Simulation summary

1. BPO4 [P1]: revPBE+D3(BJ) (remark: doubtful: it includes the strain energy of another functional's geometry) energy relative to the P3121 order 87.81 meV/atom